When infinite-layer CaCuO2 (+3.6% (001) biaxial strain) is calculated with DFT-LDA, the atomic volume is 11.8 A^3/atom.
We ran DFT (PBE) on Mg5S8Zn3 (R3m) (external pressure of 2.5 GPa) and found that its electron effective mass is 0.40 mₑ.
We ran HSE06@PBE on an atomically thin sheet of MoTe2 (+3.6% equibiaxial in-plane strain) and found that its computed VBM–CBM gap is 1.41 eV.
We ran DFT (PBE) on N2NbRu (P3m1) and found that its electronic density of states near the Fermi level (within about 0.2 eV) is 0.420 states/eV per atom.
We ran DFT (PBE) on AlAs2Ga2P (I-4m2) (remark: doubtful) and found that its average high-frequency dielectric constant is 11.60 and its isotropically averaged refractive index n(λ → ∞) is 3.406.
When Cu2ScGaO4 (P-3m1) is calculated with DFT (PBEsol) (remark: without LO-TO splitting), the ω_max(Γ) is 744 cm^-1.
When Cd2MnSeTe2 (Imm2) (-1% (001) biaxial strain) is calculated with HSE06 hybrid DFT, the magnetic moment per atom is 0.83 μB/atom.
When As2GeK2 (Ibam) (+2% (001) biaxial strain) is calculated with MACE-MPA-0 (machine-learned potential), the ΔE vs. the undeformed cell is 4.190 meV per atom and the mean in-plane stress (negative in compression) is 0.998 GPa.
We ran LAK on cubic GaSb and found that its bulk elastic modulus is 52 GPa. As measured, it has a bulk modulus of 57 GPa (zincblende).
We ran DFT-LDA on Al2Mo (P4/mmm) (-0.75% (001) biaxial strain) and found that its electronic density of states near the Fermi level (within about 0.2 eV) is 0.506 states/eV per atom and its mean Fermi velocity ⟨v_F⟩ is 4.307 10⁵ m/s.
We ran WC on an atomically thin sheet of Te4VW (using the TaWTe4 cell parameters) and found that its electronic density of states near the Fermi level (within about 0.2 eV) is 0.446 states/eV per atom, its near-E_F spin polarization is -27.55 % and its largest on-site spin moment is 1.082 μB.
We ran DFT-LDA on AlO3Sc (R3) (remark: doubtful) and found that its hole effective mass (harmonic mean over directions) is 1.340 mₑ.
When BN6Sc2Y3 (P3m1) is calculated with DFT (PBEsol) (remark: doubtful: it includes the strain energy of another functional's geometry), the heat of formation is -1.27 eV per atom.
When HfO4Zr (P-4m2) (external pressure of 5 GPa) is calculated with DFT (PBEsol), the cell parameter a is 3.547 Å, the c-axis lattice parameter is 5.096 Å, the crystal density is 8.646 g cm⁻³, the mean NN distance is 2.066 Å and the average of the 4 shortest interatomic distances from the Zr site is 2.071 Å.
When Al3In3N5P (P3m1) is calculated with HSE06 hybrid DFT, the computed VBM–CBM gap is 0.00 eV.
We ran DFT (PBE) on FeO3Sb (R3m) (+1.5% [0001] uniaxial strain) and found that its electron effective mass is 3.31 mₑ.
When hexagonal BaBr2 is calculated with HSE06@PBE, the computed minimum direct band gap is 4.970 eV.
When GeS4Sb2 (R3m) (ε = +4.5% along [11-20], all other strain components zero) is calculated with DFT-LDA (remark: doubtful: the gap is so narrow that the bands may be crossed or inverted), the computed VBM–CBM gap is 0.08 eV.
We ran DFT-LDA on NbSe8TaTi2 (C2/m) and found that its crystal density is 6.745 g cm⁻³, its mean NN distance is 2.505 Å, its cell parameter a is 11.22 Å, its unit-cell parameter b is 6.834 Å, its c-axis lattice parameter is 6.432 Å and its cell angle beta (conventional cell) is 90.70 °.
We ran rSCAN on Al3As7Ga4 (R3m) and found that its hole effective mass (harmonic mean over directions) is 0.172 mₑ.
We ran DFT (PBEsol) on COTiW (R3m) and found that its electronic density of states near the Fermi level (within about 0.2 eV) is 0.245 states/eV per atom and its mean Fermi velocity ⟨v_F⟩ is 6.133 10⁵ m/s.
When Mg3Zn5O8 (Pm) (Pm order with 42% unlike pairs) is calculated with DFT (PBEsol), the atomic volume is 11.9 A^3/atom.
We ran SevenNet-l3i5 (machine-learned potential) on AuCl4Cs2 (I4/mmm) and found that its heat of formation is -1.31 eV per atom.
We ran MACE-MPA-0 (machine-learned potential) on BaCaCr2O6 (P4/mmm) (-1% biaxial strain in the (001) plane) (remark: not the ground state) and found that its atomic volume is 11.9 A^3/atom.